Computed values

According to r2SCAN, BiPtTeO6 (P-31c) has a N_6s(E_F) of Bi in states/(eV·Bi atom) of 0.010, a N_6p(E_F) of Bi in states/(eV·Bi atom) of 0.26, a N_5d(E_F) of Pt in states/(eV·Pt atom) of 0.46, a N_5s(E_F) of Te in states/(eV·Te atom) of 0.19, a N_5p(E_F) of Te in states/(eV·Te atom) of 0.038 and a N_2p(E_F) of O in states/(eV·O atom) of 0.10.

According to r2SCAN, FeZn2Al (I4/mmm) has a bulk modulus B_0 of 120 GPa.

According to r2SCAN, C3Ga3Mn2V4 (C2/c) has an average Bader charge of V of 1.25 e, an average Bader charge of Mn of 0.76 e, an average Bader charge of Ga of -0.51 e and an average Bader charge of C of -1.67 e.

At the HSE06 level, CeCl6CsLi2 (R-3) shows a calculated bandgap of 4.85 eV.

According to r2SCAN, AuBa2Zn7 (P-4m2) (remark: metallic, and in good metals electrons carry most of the heat) has a ratio of bulk modulus to shear modulus of 4.96, a longitudinal acoustic velocity of 2.90 km/s, a speed of sound (transverse waves) of 1.16 km/s, a Debye-averaged speed of sound of 1.31 km/s, a Debye temperature of 139 K and a lower limit of lattice thermal conductivity of 0.37 W m-1 K-1.

According to r2SCAN, Li3PaPu2S6 (C2/m) has a Drude plasma frequency of 0.68 eV, an rms band velocity at the Fermi level of 0.86 ×10⁵ m/s, a ρ_0λ product of 102 ×10⁻¹⁶ Ω m², a lowest free-carrier plasma energy of 0.46 eV, a maximum plasma energy ħω_p of 0.79 eV and a resistivity scaling figure of merit ρλ for the best axis of 73.3 ×10⁻¹⁶ Ω m².

At the r2SCAN level, La3Cu2In3 (P-62m) shows a real part of the dielectric function at 633 nm of -6.9 and an imaginary part of the dielectric function at 633 nm of 19.

At the r2SCAN level, HfPTa2 (Cmcm) shows a C11 of 313 GPa, a C12 of 131 GPa, a C13 of 142 GPa, a C22 of 317 GPa, a C23 of 133 GPa and a C33 of 340 GPa.

At the r2SCAN+U level, KCu(CO3)F (Pmc21) shows an energy above hull (E_hull) of 0.0 meV/atom and a crystal density of 3.36 g/cm^3.

At the r2SCAN+rVV10 level, Br8KSr2Y (P2/m) shows a 3p orbital population per K atom (occupied states) of 6.0, an occupied K 3p band centre relative to the VBM of -11.48 eV, a 4d orbital population per Y atom (occupied states) of 1.6, a 4p orbital population per Br atom (occupied states) of 5.6 and an occupied Br 4p band centre relative to the VBM of -1.16 eV.

At the r2SCAN level, Ti6NbIn3 (P21/m) shows a cell volume per atom of 18.5 Å3/atom.

At the r2SCAN level, YRhGe2 (Immm) shows an average Bader charge of Y of 1.73 e, an average Bader charge of Rh of -1.06 e and an average Bader charge of Ge of -0.33 e.